DFT results

compound & space group & theory & remark & density of states within about 0.2 eV of the Fermi level [states/eV per atom] \\
\hline
MoNi$_7$ & Fm$\bar{3}$m & r2SCAN-L & doubtful: the average over energy may be far from the value at the Fermi level itself, and can even change the other way & 1.189 \\